crystal, space group, functional, remark, energy of mixing from Ti3Co4Al5 and Nb3Co4Al5 in the Pm structure [meV/atom]
Ti-Nb-Co-Al compound TiNb2Co4Al5, "Pm, no. 6", optB88-vdW, doubtful: it includes the strain energy of another functional's geometry, -6.792